Simulation summary

PBE0-D3(BJ)//ωB97X-D3(BJ) predicts that the bimolecular gas-phase exchange SiF4 + Al(CH3)3 → SiF3CH3 + Al(CH3)2F (remark: not checked against measurements) has an enthalpy barrier at 298 K with respect to the free reactants on the singlet potential energy surface of 23.2 kJ/mol. rev-vdW-DF2//r2SCAN+rVV10 gives Zr(NMe2)4 adsorbed on amorphous InGaZnO4 with 6.9 OH per nm² (coverage 0.86 per nm², intact) (remark: not checked against measurements; one small patch, and a learned potential made the glass; the surface is metastable, as it has a lower form; at best metastable, as a reacted form is lower in r2SCAN+rVV10) an adsorbate binding energy E_b (more negative = stronger binding) of -2.33 eV. r2SCAN+rVV10 predicts that a single K adatom on free-standing monolayer h-BN with an H-terminated six-atom ring vacancy (6 rim atoms, one H each) (adsorption site, 72-atom periodic sheet) has a highest occupied eigenvalue aligned to the electrostatic vacuum potential on the atom's side of -2.52 eV and an energy of the lowest unoccupied state referenced to the atom-side vacuum level of -1.77 eV. r2SCAN + T-matrix and Boltzmann transport predicts that Y on Hf's site in monoclinic HfO2 in P21/c (charge -1, no free-carrier scattering, 1e20 defects/cm³, averaged over directions) (remark: this method missed its lab check on dopants that give free carriers; the defect's scattering is probably a little low; the host's anharmonic force constants fit less well than usual) has a phonon thermal conductivity at room temperature with defect-induced force-constant changes but no mass difference of 12.5 W/(m·K). r2SCAN+rVV10//rev-vdW-DF2 gives CH3CH2OH on the (0001) surface of ruthenium (remark: the same calculation in rev-vdW-DF2 missed its lab check) an adsorption energy ΔE_ads (exothermic negative) of -1.02 eV and a formation energy relative to CH4(g), H2O(g) and H2(g) of 0.83 eV. RPBE on rescaled rev-vdW-DF2 geometries gives Sn in place of one Si atom 4.4 Å below the Si-terminated tetragonal WSi2(112) surface (remark: the same calculation in rev-vdW-DF2 missed its lab check on pure metals) an E_sub (Sn replacing Si, solid α-Sn and solid Si references) of 2.18 eV. HSE06 gives interstitial As in zinc-blende InSb in F-43m a nearest-neighbour As–Sb distance, charge state +1 of 2.73 Å. transition-state theory on ωB97M-V//PBE0-D3(BJ) gives the gas-phase reaction Si(NEt2)4 → Si(NHEt)(NEt2)3 + C2H4 (remark: not checked against measurements) a log10(k∞/s⁻¹) at 200 °C of -18.2, a log10(k∞/s⁻¹) at 300 °C of -12.6 and a log10(k∞/s⁻¹) at 400 °C of -8.6. scalar-relativistic PBE0 gives a neutral O atom interacting with a neutral Mg atom in vacuum (lowest-energy electronic solution found, vs. two non-interacting atoms) (remark: not checked against measurements) an interatomic potential energy U(r) at r = 1.3 Å of 2.868 eV, an interatomic potential energy U(r) at r = 1.4 Å of 0.226 eV and an interatomic potential energy U(r) at r = 1.5 Å of -1.259 eV. RPBE//rev-vdW-DF2 gives the I dissociation step SiI2OC(CH3)(CHC(CH3)(O))(ad) → SiIOC(CH3)(CHC(CH3)(O))(ad) + I(ad) on the Si-terminated IrSi(011) slab (bulk cell with b < a < c) (remark: not checked against measurements) an energy of reaction with all species adsorbed separately of -1.01 eV. r2SCAN on r2SCAN+rVV10 geometries gives a C atom (in C8H10O2Ru; bonded to 3 H and C; one of 2 alike) of the adsorbed product of the step Ru(dmbd)(CO)3 → Ru(dmbd)(CO)2* + CO* (dmbd = 2,3-dimethylbutadiene) on pristine rhodium (111) substrate (1.01 nm⁻² coverage) (remark: the product may have lower forms) a ground-state QTAIM charge of C of -0.04 e and a difference between the highest and lowest initial-state C 1s shifts of like atoms of 0.22 eV. transition-state theory with Eckart tunneling on r2SCAN-D4//ωB97X-D3(BJ) predicts that the bimolecular gas-phase exchange MoCl4 + Si2H6 → MoHCl3 + SiH3SiH2Cl (remark: not checked against measurements) has a decadic logarithm of the reaction rate constant in cm³ per molecule per second at 100 °C in the high-pressure limit of -26.8, a decadic logarithm of the reaction rate constant in cm³ per molecule per second at 200 °C in the high-pressure limit of -24.1, a decadic logarithm of the reaction rate constant in cm³ per molecule per second at 300 °C in the high-pressure limit of -22.3 and a decadic logarithm of the reaction rate constant in cm³ per molecule per second at 400 °C in the high-pressure limit of -21.0. RPBE//rev-vdW-DF2 gives the conversion of adsorbed Ti(NH)F to adsorbed Ti(HF)N on the N/Ti-terminated TiN(100) surface (remark: probably too high; no saddle, and the path may rise further; a reactant or product has no intact minimum) a barrier along the proposed path, relative to the adsorbed reactant of 2.57 eV. r2SCAN predicts that interstitial oxygen in amorphous gallium zinc oxide (Ga:Zn = 1:5) (site whose q = 0 relaxed structure is a peroxide, cation distances 1.93 Å (Zn) and 1.95 Å (Zn) for one O, 1.95 Å (Zn) and 1.98 Å (Ga) for the other) (remark: a learned potential made the glass; not checked against measurements, and a related check on crystals missed; the RPA puts such levels lower in energy; one site in one model) has a (0/2-) transition level below the conduction band of 0.81 eV. rev-vdW-DF2 gives the (012) surface of Rh2Si in Pnma (outer planes as cut: Rh/Rh/Rh/Rh at depths of 0.0/0.1/0.7/0.8 Å, axes: 5.5 × 3.9 × 7.4 Å) (remark: not checked against measurements) a surface energy per unit area (at mid-range chemical potentials) of 2.68 J/m^2, a surface energy per unit area (Si-poor limit) of 2.55 J/m^2 and a surface energy per unit area (Si-rich limit) of 2.80 J/m^2. rev-vdW-DF2 predicts that an adatom of Se on the Se face on free-standing monolayer MoSSe (Janus 2H) (remark: not checked against measurements) has an uncharged defect formation energy with solid selenium as the reservoir of 1.34 eV.